First-principles data

With LAK with a full core hole on r2SCAN geometries, we obtain for an O atom (neighbours Ga at 1.86 Å (which has 4 O), Ga at 1.88 Å (4 O), In at 2.20 Å (5 O); 2.41 Å from the defect) at an O vacancy (charge +2; the missing O was bonded to 2 Ga and 1 Zn; nearest metals Ga at 1.6 Å, Zn at 1.9 Å, Zn at 2.5 Å, Ga at 2.8 Å and Zn at 3.1 Å) in amorphous InGaZnO4 (remark: such values missed their lab check; a learned potential made the glass; includes a lasting rearrangement of the glass) a shift of the onset of the O K-edge absorption (relative to the same atom without the defect) of 1.01 eV and a shift of the centroid of the O K-edge absorption (relative to the same atom without the defect) of 0.33 eV. Calculations on an O atom (neighbours Zn at 1.92 Å (which has 4 O), Zn at 2.00 Å (4 O), Zn at 2.01 Å (4 O), Zn at 2.05 Å (4 O); 2.42 Å from the defect) at an O vacancy (charge +2; the missing O was bonded to 1 Ga and 3 Zn; nearest metals Zn at 2.2 Å, Zn at 2.4 Å, Ga at 2.4 Å, Zn at 2.6 Å and Ga at 3.1 Å) in amorphous In-Ga-Zn oxide (In:Ga:Zn = 1:1:4) with r2SCAN with half a core hole (remark: such values missed their lab check; a learned potential made the glass) yield a shift of the onset of the O K-edge absorption (relative to the same atom without the defect) of -0.02 eV and a shift of the centroid of the O K-edge absorption (relative to the same atom without the defect) of -0.29 eV. With r2SCAN with half a core hole, we obtain for an O atom (neighbours Ga at 1.87 Å (which has 4 O), Ga at 1.89 Å (4 O), Ga at 1.90 Å (5 O); 2.65 Å from the defect) at an O vacancy (charge 0; the missing O was bonded to 3 Ga; nearest metals Ga at 1.5 Å, Ga at 1.6 Å, Ga at 2.5 Å, Ga at 3.3 Å and Ga at 3.3 Å) in glassy Ga2O3 (remark: such values missed their lab check; a learned potential made the glass) a shift of the onset of the O K-edge absorption (relative to the same atom without the defect) of -0.04 eV and a shift of the centroid of the O K-edge absorption (relative to the same atom without the defect) of -0.15 eV. With LAK with a full core hole on r2SCAN geometries, we obtain for an O atom (neighbours Ga at 1.89 Å (which has 3 O), Zn at 1.98 Å (4 O), Zn at 2.07 Å (4 O), In at 2.27 Å (6 O); 2.43 Å from the defect) at an O vacancy (charge 0; the missing O was bonded to 2 Ga and 1 Zn; nearest metals Ga at 1.4 Å, Ga at 1.4 Å, Zn at 2.1 Å, In at 3.1 Å and Zn at 3.2 Å) in a-InGaZnO (In:Ga:Zn = 1:1:2) (remark: such values missed their lab check; a learned potential made the glass) a shift of the onset of the O K-edge absorption (relative to the same atom without the defect) of 0.46 eV and a shift of the centroid of the O K-edge absorption (relative to the same atom without the defect) of -0.37 eV. Calculations on an O atom (of a hydroxyl; neighbours In at 2.12 Å (which has 5 O), In at 2.21 Å (6 O), Zn at 2.36 Å (5 O); H at 0.984 Å; 0.98 Å from the defect) at interstitial H (charge +1; as a hydroxyl; nearest metals Ga at 2.5 Å, In at 2.5 Å, In at 2.5 Å, Zn at 2.7 Å and In at 3.3 Å) in amorphous In-Ga-Zn oxide (In:Ga:Zn = 4:1:1) with r2SCAN with half a core hole (remark: such values missed their lab check; a learned potential made the glass) yield a shift of the onset of the O K-edge absorption (relative to the same atom without the defect) of 1.94 eV and a shift of the centroid of the O K-edge absorption (relative to the same atom without the defect) of 1.44 eV. With r2SCAN with half a core hole, we obtain for an O atom (neighbours Ga at 1.87 Å (which has 5 O), In at 2.09 Å (4 O), In at 2.19 Å (5 O); 1.52 Å from the defect) at an O vacancy (charge +2; the missing O was bonded to 2 In, 1 Ga and 1 Zn; nearest metals In at 2.1 Å, Zn at 2.4 Å, Ga at 2.4 Å, In at 2.7 Å and In at 3.5 Å) in amorphous In-Ga-Zn oxide (In:Ga:Zn = 2:1:1) (remark: such values missed their lab check; a learned potential made the glass; the structure isn't a minimum in HSE06) a shift of the onset of the O K-edge absorption (relative to the same atom without the defect) of -0.14 eV and a shift of the centroid of the O K-edge absorption (relative to the same atom without the defect) of -0.19 eV. Calculations on an O atom (of a hydroxyl; neighbours Ga at 1.95 Å (which has 5 O), In at 2.09 Å (6 O), In at 2.49 Å (6 O); H at 0.971 Å; 0.97 Å from the defect) at interstitial H (charge +1; as a hydroxyl; nearest metals Ga at 2.5 Å, Ga at 2.6 Å, In at 2.7 Å, In at 3.0 Å and In at 3.0 Å) in amorphous In-Ga oxide (In:Ga = 1:1) with r2SCAN with a full core hole (remark: such values missed their lab check; a learned potential made the glass) yield a shift of the onset of the O K-edge absorption (relative to the same atom without the defect) of 2.52 eV and a shift of the centroid of the O K-edge absorption (relative to the same atom without the defect) of 1.04 eV. Calculations on an O atom (neighbours Ga at 1.88 Å (which has 4 O), In at 2.05 Å (5 O), In at 2.06 Å (5 O); 2.43 Å from the defect) at an O vacancy (charge 0; the missing O was bonded to 3 In and 1 Zn; nearest metals Zn at 1.8 Å, In at 2.1 Å, In at 2.6 Å, In at 2.7 Å and Ga at 3.1 Å) in a-InGaZnO (In:Ga:Zn = 4:2:3) with r2SCAN with a full core hole (remark: such values missed their lab check; a learned potential made the glass) yield a shift of the onset of the O K-edge absorption (relative to the same atom without the defect) of -0.25 eV and a shift of the centroid of the O K-edge absorption (relative to the same atom without the defect) of 0.20 eV. Calculations on an O atom (of a hydroxyl; neighbours Zn at 1.94 Å (which has 4 O), Zn at 1.97 Å (4 O), Zn at 2.09 Å (4 O); H at 1.015 Å; 1.02 Å from the defect) at interstitial H (charge +1; as a hydroxyl; nearest metals Zn at 2.4 Å, Zn at 2.5 Å, Zn at 2.5 Å, Zn at 2.5 Å and In at 2.6 Å) in a-InZnO (In:Zn = 1:3) with r2SCAN with a full core hole (remark: such values missed their lab check; a learned potential made the glass) yield a shift of the onset of the O K-edge absorption (relative to the same atom without the defect) of 1.81 eV and a shift of the centroid of the O K-edge absorption (relative to the same atom without the defect) of 1.19 eV. Calculations on an O atom (neighbours Zn at 1.91 Å (which has 4 O), In at 2.15 Å (5 O), In at 2.35 Å (6 O), In at 2.43 Å (6 O); 2.79 Å from the defect) at an O vacancy (charge +2; the missing O was bonded to 2 In and 2 Zn; nearest metals Zn at 1.9 Å, In at 2.2 Å, In at 2.3 Å, Zn at 2.6 Å and Ga at 3.2 Å) in amorphous In-Ga-Zn oxide (In:Ga:Zn = 5:1:6) with r2SCAN with half a core hole (remark: such values missed their lab check; a learned potential made the glass) yield a shift of the onset of the O K-edge absorption (relative to the same atom without the defect) of -0.57 eV and a shift of the centroid of the O K-edge absorption (relative to the same atom without the defect) of -0.21 eV. Calculations on an O atom (neighbours Ga at 1.95 Å (which has 4 O), In at 2.10 Å (6 O), In at 2.12 Å (6 O); 3.27 Å from the defect) at an O vacancy (charge 0; the missing O was bonded to 1 Ga and 2 Zn; nearest metals Ga at 1.6 Å, Zn at 1.7 Å, Zn at 1.7 Å, Zn at 3.0 Å and Zn at 3.2 Å) in amorphous In-Ga-Zn oxide (In:Ga:Zn = 5:1:3) with r2SCAN with a full core hole (remark: such values missed their lab check; a learned potential made the glass) yield a shift of the onset of the O K-edge absorption (relative to the same atom without the defect) of -0.24 eV and a shift of the centroid of the O K-edge absorption (relative to the same atom without the defect) of 0.10 eV. With LAK with a full core hole on r2SCAN geometries, we obtain for an O atom (neighbours In at 1.97 Å (which has 5 O), In at 2.08 Å (6 O), In at 2.12 Å (6 O); 3.8 Å from the defect) at an O vacancy (charge +2; the missing O was bonded to 3 In and 1 Zn; nearest metals In at 2.1 Å, Zn at 2.5 Å, In at 2.6 Å, In at 2.6 Å and In at 3.5 Å) in a-InZnO (In:Zn = 1:1) (remark: such values missed their lab check; a learned potential made the glass; includes a lasting rearrangement of the glass) a shift of the onset of the O K-edge absorption (relative to the same atom without the defect) of -0.36 eV and a shift of the centroid of the O K-edge absorption (relative to the same atom without the defect) of 0.35 eV. Calculations on an O atom (neighbours Zn at 2.00 Å (which has 4 O), Zn at 2.02 Å (4 O), In at 2.18 Å (5 O), In at 2.25 Å (6 O); 2.7 Å from the defect) at an O vacancy (charge 0; the missing O was bonded to 2 Ga and 1 Zn; nearest metals Ga at 1.4 Å, Ga at 1.7 Å, Zn at 2.0 Å, Zn at 3.0 Å and In at 3.2 Å) in a-InGaZnO (In:Ga:Zn = 2:1:2) with r2SCAN with a full core hole (remark: such values missed their lab check; a learned potential made the glass) yield a shift of the onset of the O K-edge absorption (relative to the same atom without the defect) of 0.04 eV and a shift of the centroid of the O K-edge absorption (relative to the same atom without the defect) of -0.12 eV. Calculations on an O atom (neighbours In at 2.14 Å (which has 5 O), In at 2.18 Å (6 O), In at 2.29 Å (4 O), In at 2.34 Å (6 O); 2.76 Å from the defect) at an O vacancy (charge 0; the missing O was bonded to 3 In; nearest metals In at 1.7 Å, In at 2.0 Å, In at 2.1 Å, In at 3.7 Å and In at 3.7 Å) in a-InGaO (In:Ga = 3:1) with r2SCAN with a full core hole (remark: such values missed their lab check; a learned potential made the glass; the structure isn't a minimum in HSE06; it may ionize in a larger cell) yield a shift of the onset of the O K-edge absorption (relative to the same atom without the defect) of -0.09 eV and a shift of the centroid of the O K-edge absorption (relative to the same atom without the defect) of -0.08 eV. With LAK with a full core hole on r2SCAN geometries, we obtain for an O atom (neighbours Ga at 1.82 Å (which has 5 O), Zn at 1.93 Å (4 O), In at 2.11 Å (5 O); 2.78 Å from the defect) at an O vacancy (charge +2; the missing O was bonded to 2 In and 1 Zn; nearest metals In at 2.6 Å, In at 2.6 Å, Zn at 2.9 Å, Ga at 3.1 Å and In at 3.5 Å) in a-InGaZnO (In:Ga:Zn = 3:1:1) (remark: such values missed their lab check; a learned potential made the glass; includes a lasting rearrangement of the glass) a shift of the onset of the O K-edge absorption (relative to the same atom without the defect) of -0.78 eV and a shift of the centroid of the O K-edge absorption (relative to the same atom without the defect) of 0.14 eV.